Computed values

Compound & Space group & Functional & Remark & Calculated band gap [eV] \\
\hline
tetragonal AgAu5Si & P4/mmm & HSE & - & 0.00 \\
monoclinic Ag2Cu4F9 & C2/c & r²SCAN & - & 0.00 \\
trigonal KNaTeBr6 & P312 & HSE & - & 3.19 \\
monoclinic Cs2NaAu2 & C2/c & HSE & - & 0.00 \\
monoclinic Na2Cd3Br8 & C2/m & HSE & - & 4.02 \\
Zr2Pt & I4/mcm & r²SCAN & - & 0.00 \\
orthorhombic Y4InGaO & Cmcm & r²SCAN & - & 0.00 \\
NASICON-type MgTi4(PO4)6 & - & r²SCAN & - & 3.02 \\
rhombohedral TlPd2S3 & R-3m & HSE & - & 1.50 \\
monoclinic ScMo5 & C2/m & r²SCAN & - & 0.00 \\
rhombohedral Ba3MgPtO6 & R-3c & HSE & - & 4.39 \\
Ag(AsF6)F & Imma & r²SCAN & - & 1.15 \\
rhombohedral Ca2AgN & R3m & HSE & - & 0.00 \\
triclinic C19H14Cl2O2 & P-1 & HSE & - & 4.45 \\
MgTi14O25 & C2/c & HSE & - & 1.16 \\
Na3NpZr2S6 & C2/m & HSE & - & 0.00 \\
tetragonal K4TeO5 & I4 & HSE & - & 3.49 \\
tetragonal Ta4NbW & P4/mmm & r²SCAN & - & 0.00 \\
cubic Ba2CaBiO6 & Fm-3m & HSE & - & 0.00 \\
rhombohedral NaPmIn2I6 & R3 & HSE & 4f levels left out & 3.24 \\
orthorhombic GdTiO3 & Pnma & HSE & - & 2.08 \\
tetragonal MnAl2Po4 & I-42m & HSE & - & 1.13 \\
trigonal CsBaCrH6 & P3m1 & HSE & - & 4.21 \\
tetragonal Tl2ZnSnS4 & I-42m & HSE & - & 1.27 \\